HSE06 hybrid DFT gives Bi3AsO7 [C2221] a calculated energy band gap of 2.93 eV.